Computed values

## YNiSb (F-43m)
r2SCANh results
ΔE_f: -1.05 eV/atom